Computed values

- HfZrO4 (space group C2/m): DFT-PBEsol lowest ω_opt(Γ) (< 0 if imaginary) 69.65 cm⁻¹
- PbHfO2S (space group P4/mmm): DFT-PBE lowest ω_opt(Γ) (< 0 if imaginary) -142.6 cm⁻¹